Calculated properties

Task: estimate the DD-PBE0 on HSE06 geometries result for Cu_Hf in m-HfO₂ (charge -2, spin 1/2, about C1 symmetry, nucleus: O with 1 Cu at 2.11 Å and 3 Hf at 2.12 to 2.22 Å, 2.11 Å from the atom with the most spin).
Answer: isotropic ¹⁷O hyperfine coupling a -40.2 MHz, axial ¹⁷O hyperfine coupling b (A∥ = a + 2b) -12.0 MHz, quadrupole coupling eQVzz/h of ¹⁷O -1.45 MHz and net spin on the atom (in its Voronoi cell) 0.066 electrons

Task: estimate the PBEsol on HSE06 geometries result for the (F_O + Sn_Si) complex in alpha-quartz O₂Si in No. 154 (charge 0, spin 1/2, about C1 symmetry, nucleus: O with 1 Si at 1.61 Å and 1 Sn at 1.96 Å, 1.96 Å from the atom with the most spin).
Answer: isotropic ¹⁷O hyperfine coupling a -46.8 MHz, axial ¹⁷O hyperfine coupling b (A∥ = a + 2b) -19.8 MHz, quadrupole coupling eQVzz/h of ¹⁷O -4.40 MHz and net spin on the atom (in its Voronoi cell) 0.121 electrons